Crystal & Space group & Functional & Elastic constant (C44) [GPa] & Elastic constant (C55) [GPa] & Elastic constant (C66) [GPa] \\
\hline
orthorhombic Bi1 K2 O8 P1 W1 & No. 73 & r2SCAN meta-GGA & 15.8 & 6.3 & 20.1 \\